We ran r2SCAN+rVV10 on Ho-doped monoclinic ZrO2 (P21/c) with Ho on 18.8% of cation sites and charge-compensating vacancies on 4.69% of O sites (fully relaxed, single Zr26Ho6O61 SQS) (remark: not checked against measurements) and found that its pseudocubic lattice parameter, shortest axis is 5.202 Å, its intermediate axis length of the pseudocubic unit cell is 5.236 Å and its longest pseudocubic lattice parameter is 5.340 Å.
When the reaction HF* → F* + H* on Al/Cu-terminated θ-CuAl2(101) is calculated with optB88-vdW//rev-vdW-DF2 (remark: the same calculation in rev-vdW-DF2 missed its lab check), the Ea from the adsorbed reactant is 0.04 eV and the apparent activation barrier, referenced to the gas-phase reactant is -0.23 eV.
When one impact of a neutral 5 eV H atom on bare Ru(0001) (incident along the normal, on a line that passes 0.77 Å from Ru at the top and 1.30 Å from Ru 2.0 Å below the top, slab at 0 K, at the moment of the greatest force on the projectile) is calculated with r2SCAN+rVV10 on r2SCAN geometries (remark: not checked against measurements; one trajectory, not a mean; leaves out the loss to the electrons, which may be larger), the system potential energy measured from that of the unperturbed target and the free projectile is 2.05 eV.
When gaseous TiF2(OH) (name: difluoro(hydroxo)titanium) is calculated with G0W0@ωB97X-D3(BJ)//ωB97X-D3(BJ) (remark: not checked against measurements), the binding energy of occupied level 7, counted from the highest, with levels of like energy grouped is 31.0 eV and the binding energy of occupied level 8, counted from the highest, with levels of like energy grouped is 35.5 eV.
We ran r2SCAN ΔSCF on a Ga atom (with a share of the trapped electrons; neighbours O at 1.85, 1.92 and 2.00 Å; nearest metal Ga at 2.46 Å; 3.93 Å from the defect) at interstitial H (charge -1; as a hydroxyl; nearest metals In at 2.5 Å, In at 2.5 Å, Ga at 2.5 Å, Ga at 2.6 Å and In at 2.6 Å) in amorphous In-Ga oxide (In:Ga = 1:2) (remark: not checked against measurements; a learned potential made the glass; metals trap two of the electrons, and in HSE06 such forms are almost never as stable as charge +1; without the cell's charged background, about 0.2 eV higher per unit of positive charge) and found that its EB(Ga 2p) − ⟨EB(Ga 2p, defect-free film)⟩ is -0.57 eV.
When a chromium interstitial defect in 3C-CSi [F-43m] (q = +1, S = 5/2, without phonon–carrier scattering, n_def = 1×10²⁰ cm⁻³) is calculated with PBEsol (partly with r2SCAN force constants) + T-matrix and Boltzmann transport (remark: the same calculation in r2SCAN missed its lab check on dopants that give free carriers; the defect's scattering is probably a little low; leaves out scattering by the defect's spin or reorientation), the average rate of phonon scattering by defects at 2 THz is 0.43 ns⁻¹, the average rate of phonon scattering by defects at 3 THz is 2.8 ns⁻¹, the average rate of phonon scattering by defects at 4 THz is 12 ns⁻¹, the average rate of phonon scattering by defects at 6 THz is 160 ns⁻¹, the average rate of phonon scattering by defects at 8 THz is 160 ns⁻¹ and the average rate of phonon scattering by defects at 12 THz is 120 ns⁻¹.
We ran DFT-LDA on Mg+W co-substituted AlN in the zinc blende structure (cation site fractions: Mg 37.5%, W 12.5%) (fully relaxed, single Al24Mg18W6N48 SQS) (remark: not checked against measurements) and found that its energy relative to the wurtzite-type (B4) structure is -7.9 meV per formula unit.
When a substitutional carbon atom paired with a substitutional nitrogen atom in diamond-cubic Ge (at the measured lattice, charge -3, C1 symmetry, atom: the defect's N, with 1 C and 1 Ge as neighbours) is calculated with r2SCAN meta-GGA, the highest local vibrational mode (LVM) frequency with only this atom allowed to move is 1226 cm^-1, the ν̃_E (intermediate-stiffness axis, all other atoms fixed) is 351 cm^-1 and the Einstein-oscillator wavenumber ν̃_E for one atom vibrating along its axis of smallest force constant in an otherwise rigid lattice is 238 cm^-1.
When calcium incorporated on the aluminum sublattice paired with chlorine incorporated on the oxygen sublattice in α-Al2O3 [R-3c] (charge +1, spin 1/2, about C1 symmetry, nucleus: Ca with 7 O at 2.09 to 2.86 Å and 1 Cl at 2.51 Å, part of the defect, 4.0 Å from the atom with the most spin) is calculated with DD-PBE0 on HSE06 geometries, the CQ(⁴³Ca) is -5.32 MHz and the spin density integrated over the atom's Voronoi cell is 0.015 electrons.
When gaseous MgCp(SMe) (name: (cyclopentadienyl)(methanethiolato)magnesium) is calculated with CCSD(T)//ωB97X-D3(BJ) (remark: not checked against measurements), the VIE is 8.34 eV, the adiabatic IE is 8.13 eV, the adiabatic electron affinity (EA_a) is 0.30 eV and the E(neutral) − E(anion) at the anion's equilibrium geometry is 1.04 eV.
We ran optB88-vdW//rev-vdW-DF2 on the Ti(C6H6)2 adsorbate on the silicon-terminated (111) face of C54-structured TiSi2 already covered by 8.8 additional silicon atoms per square nanometer (supercell area of 1.82 nm²) (remark: the same calculation in rev-vdW-DF2 missed its lab check on clean surfaces; the search may have missed a lower arrangement of the layer) and found that its E_ads (negative if bound) is -2.07 eV and its shift in adsorption energy vs. the clean surface (positive if weaker) is -0.91 eV.
We ran HSE06 ΔSCF on r2SCAN+rVV10 geometries on a C atom (in C12H14Hf; bonded to 3 H and C; one of 2 alike) of the adsorbed product of the step O-H* + O-Hf(MeCp)2(OMe)* → (O)2Hf(MeCp)2* + MeOH (earlier: Hf(MeCp)2Me(OMe) binds at O-H and loses Me as CH4) on amorphous SiO2 with 4.1 OH groups/nm² (at a coverage of 0.69/nm²) (remark: not checked against measurements; one small patch, and a learned potential made the glass; the surface is metastable, as it has a lower form; the product may have lower forms) and found that its core-level C 1s binding-energy shift (relative to C bonded to 3 H and C in gaseous Hf(MeCp)2Me(OMe)) is 0.20 eV.
When the defect pair of interstitial hydrogen and off-center carbon substituting for nickel in NiSi [Pnma] (MnP prototype, 96-site supercell, pair distance 1.08 Å, 3 common host neighbours, C coordinated by 3 Si and 1 Ni, H by 6 Si) is calculated with PBEsol on rescaled r2SCAN geometries (remark: not checked against measurements; may include binding to the vacancy beside C; the interaction reaches far, so further shells and periodic images may matter), the binding energy (positive for attraction) is 0.869 eV.
When the aqueous cleavage of the Si-N bond of Si(SiH3)3-NHSiH3 (a cluster model of silicon-rich nitride) by HF with H3O⁺ (reactants plus 3 explicit H2O, preformed etchant complex conc. 1 M, associative mechanism) is calculated with ωB97M-V/SMD//B3LYP-D4 (remark: this method missed its lab check), the relative electronic energy of the pre-reactive complex (separated reactants set to zero) is -51.9 kJ mol⁻¹, the TS1 electronic energy relative to infinitely separated reactants (Si-F bond forming, 2 H transfers) is -51.8 kJ mol⁻¹, the electronic energy of the intermediate adduct with respect to the isolated reactants is -76.5 kJ mol⁻¹ and the ΔE_elec of the product complex vs. separated reactants is -112.7 kJ mol⁻¹.
We ran r2SCAN meta-GGA on Ag on Sn's site in rutile SnO2 [P42/mnm] (net spin 0 μB at charge +1 and 1 μB at charge 0) (remark: such energies were too low in their lab check) and found that its vertical emission energy for radiative electron capture at charge state +1 is 0.73 eV and its vertical photoionization energy for hole emission from charge state +1 is 1.05 eV.
We ran HSE06 hybrid DFT on an argon interstitial defect in Al3As4In [P-43m] (alloy with ordered site occupancies) and found that its nearest-neighbour distance dNN of Ar (neighbour: Al), charge +2 is 2.57 Å and its nearest-neighbour distance dNN of Ar (neighbour: Al), charge 0 is 2.64 Å.